Computed values

formula; symmetry; case; functional; remark; ionization potential [eV]; experimental value
Ba2Cu2Cd2S5; C2/m; (100) surface, 6.6 Å film; HISS+SOC; -; 4.39; -
rhombohedral GeHfO3; R3m; (11-20)-oriented surface, 5.8 Å film; HSE; -; 6.77; -
stishovite (SiO2); -; (001)-oriented surface, 9.4 Å film; HSEsol; -; 7.94; SiO2 (amorphous): ionisation energy = 9.4 eV
orthorhombic PBr5; Pbcm; (010)-oriented surface, 8.8 Å film; GGA-PBEsol; -; 6.25; -
rhombohedral MgLa2HfO6; R-3; (11-20)-oriented surface, 11.4 Å film; HISS; -; 7.26; -
Na2Cu2CrTe4; C2/m; (010) surface, 5.9 Å film; HSE; -; 4.88; -
2H delafossite AgAlO2; -; (10-10)-oriented surface, 12.5 Å film; AM05; -; 5.25; -
monoclinic Pb3CdSeTe3; Cm; (010)-oriented surface, 4.4 Å film; HSE; -; 5.33; -
TiS2; -; two-dimensional crystal; HSE; -; 6.07; -
monoclinic ScTl5S4; C2/m; two-dimensional crystal, 2 layers; rVV10; doubtful: the cells may differ in a second way, such as a distortion that only some of them made, so their differences needn't come from the stated change; 4.50; -
MgCdSSe; Pmc21; (010) surface, 21.5 Å film; mTASK; -; 6.39; -
HgZnSe2; -; film with its surfaces parallel to the (100) planes, about 11 Å thick ({10-10} on the underlying hexagonal axes); HSE; -; 6.04; -
orthorhombic LaS2; -; (100)-oriented surface, 4.0 Å film; r²SCAN; -; 6.26; -
LuAgTe2; P-421m; (100) surface, 10.3 Å film; HSE; -; 5.80; -
monoclinic GaAl2PSb2; Cm; (010)-oriented surface, 4.2 Å film; GGA-PBEsol; -; 5.27; -
SbTeCl; P3m1; sheet, 1 layer; r²SCAN+D3(BJ); doubtful; 6.92; -
orthorhombic BaCaZnP2; Cmc21; (100)-oriented surface, 8.3 Å film; r²SCAN+rVV10; -; 3.52; -
tetragonal Rb4OBr2; I4/mmm; (100)-oriented surface, 8.1 Å film; GGA-PBEsol; -; 2.25; -
Ni2PtF8; -; film with its surfaces parallel to the (001) planes, about 8 Å thick (on the ordered crystal's own axes), with Cl for the outermost F; HISS; -; 9.04; -
trigonal Cs2Y2S3Te; P3m1; (11-20)-oriented surface, 10.3 Å film; r²SCAN; -; 3.79; -
orthorhombic InCrO3; Pnma; (100)-oriented surface, 5.4 Å film; r²SCAN; not the ground state; 5.14; -
tetragonal Rb2CdCl2Br2; I4/mmm; (001)-oriented surface, 8.4 Å film; r²SCAN+D4; -; 6.22; -
orthorhombic C2N2H5Cl; Cmc21; two-dimensional crystal, 3 layers; rVV10; doubtful; 7.36; -
trirutile-type Li2GeF6; -; (100)-oriented surface, 9.2 Å film; GGA-PBEsol; -; 7.93; -
hexagonal BaSrO2; P-6m2; (11-20)-oriented surface, 9.1 Å film; r²SCAN; -; 2.18; -
monoclinic BiSO3F; P21/m; (100)-oriented surface, 9.1 Å film; GGA-PBEsol; -; 6.73; -
monoclinic HfZrS2Se2; Pm; two-dimensional crystal, 1 layer; HISS; doubtful; 6.74; -
Ba2Cu2O3; -; film with its surfaces parallel to the (100) planes, about 13 Å thick (on the ordered crystal's own axes); rev-vdW-DF2; -; 3.73; -
InGa3AsSb3; R3m; (11-20) surface, 4.3 Å film; HISS; doubtful: this k-mesh is coarse for a metal; 5.55; -
monoclinic Ca2GaGeAs; P21/m; (010)-oriented surface, 4.1 Å film; r²SCAN+D3(BJ); -; 2.93; -
MgZrN2; Pnma; (001) surface, 11.1 Å film; HSE; -; 4.16; -
antifluorite Rb2O; Fm-3m; (110)-oriented surface, 19.0 Å film; HISS; -; 3.05; -